Calculated properties

Compound	Space group	Method	Magnetization μ_0M (PBE) [T]
trigonal potassium hexachlorotechnetate(IV)	No. 164	DFT-PBE	0.00
trigonal potassium hexafluorotechnetate(IV)	No. 164	DFT-PBE	0.00
rhombohedral FeO<sub>3</sub>Rh	No. 148	DFT-PBE	0.00
monoclinic I<sub>6</sub>Li<sub>2</sub>Tc	No. 12	DFT-PBE	0.00
trigonal F<sub>6</sub>TcTl<sub>2</sub>	No. 164	DFT-PBE	0.00
hexagonal FeMn<sub>3</sub>Nb<sub>2</sub>	No. 194	DFT-PBE	0.00
L10 FeNi	P4/mmm	DFT-PBE	1.69